Calculated properties

[r²SCAN] rhombohedral NiTe (R3m, No. 160): states at Fermi level with spin-orbit coupling = 0.54 per eV per atom